{"compound": "tetragonal BiSn4La3", "space_group": "No. 140", "system": "Mg-for-Sn substitution, 1 out of 16", "method": "GGA-PBEsol", "D(E) averaged from about 0.4 eV below to about 0.4 eV above EF [states/eV per atom]": 0.580}
{"compound": "Cd4SSe3", "space_group": "P3m1", "system": "Ga substituting for Cd (site 3 of 8), 1 in 24", "method": "r²SCAN", "ΔE_sub [eV]": 1.07}
{"compound": "chalcopyrite magnesium silicon arsenide", "space_group": "No. 122", "system": "Ag-for-Si substitution, 1 out of 16", "method": "r²SCAN", "M_tot per cell [μB]": 3, "largest local magnetic moment (spin contribution) [μB]": 0.263}
{"compound": "orthorhombic InPd3", "space_group": "No. 59", "system": "(100) surface, slab thickness = 4.6 Å", "method": "GGA-PBEsol", "calculated electronic band gap [eV]": 0.00}
{"compound": "tetragonal IrMnHf2", "space_group": "No. 123", "system": "(110) surface, slab thickness = 11.2 Å", "method": "HSE", "net spin moment [μB/atom]": 0.38}
{"compound": "Fe2Co3Ni4", "space_group": "C2/m", "method": "GGA-PBEsol", "remark": "without LO-TO splitting", "maximum zone-center phonon frequency (no LO-TO splitting) [cm^-1]": 290}
{"compound": "Sc3Mn2PdGe3", "space_group": "Amm2", "method": "HSE03", "remark": "not the ground state", "calculated electronic band gap [eV]": 0.00}
{"compound": "cubic Rh2Mg", "space_group": "No. 227", "system": "Ba-for-Mg substitution, 1 out of 8", "method": "optB88-vdW", "D(E) averaged from about 0.4 eV below to about 0.4 eV above EF [states/eV per atom]": 0.982}
{"compound": "rhombohedral GaCoB2O6", "space_group": "No. 148", "system": "neutral missing O atom, 40-site supercell", "method": "r²SCAN", "M_tot per cell [μB]": 14, "largest local magnetic moment (spin contribution) [μB]": 2.962}
{"compound": "orthorhombic SnZnAgZr", "space_group": "No. 47", "system": "Hf-for-Zr substitution, 1 out of 8", "method": "HSE", "D(E) averaged from about 0.4 eV below to about 0.4 eV above EF [states/eV per atom]": 0.288}
{"compound": "tetragonal Ag4Si", "space_group": "No. 114", "system": "(110) surface, slab thickness = 7.7 Å", "method": "HSE", "remark": "doubtful", "D(E) averaged from about 0.2 eV below to about 0.2 eV above EF [states/eV per atom]": 0.194}
{"compound": "rhombohedral Al3InBAs5", "space_group": "No. 160", "system": "Ga-for-In substitution, 1 out of 4", "method": "r²SCAN", "unit cell dimension a [Å]": 3.948, "lattice parameter c [Å]": 48.72, "mean distance between the dopant and its 4 nearest neighbours [Å]": 2.415, "relative change in mean atomic volume [%]": -1.273}